Calculations on Rb2I3BrF2 in I4mm with N12 yield a harmonic mean of the directional hole effective masses of 1.372 m₀, an elastic stiffness constant C11 of 12.19 GPa, an elastic stiffness constant C12 of 10.30 GPa, an elastic stiffness constant C13 of 4.43 GPa and an elastic stiffness constant C33 of 42.64 GPa.

Calculations on Sc3Ga2N5 in I-4m2, #119 (-2.4% biaxial strain parallel to (001)) with r2SCAN yield a harmonic mean of the directional hole effective masses of 0.951 m₀, an E_strain of 9.606 meV per atom and an average in-plane stress (σxx + σyy)/2 (tensile > 0) of -4.921 GPa.